Simulation summary

We ran HSEsol on TiSn2S2Se4 (#156) (remark: doubtful: the step to a band edge, which was taken from another method's bands, may not hold here) and found that its computed electronic band gap is 0.48 eV.